Computed values

Q: What does r2SCAN+rVV10 give for LaNBr [C2/m]?
A: The total magnetic moment per atom is 0.00 Bohr magnetons per atom.

Task: estimate the DFT-r2SCAN result for Lu₂RhIn₈ [P4/mmm].
Answer: total magnetic moment per atom 0.00 Bohr magnetons per atom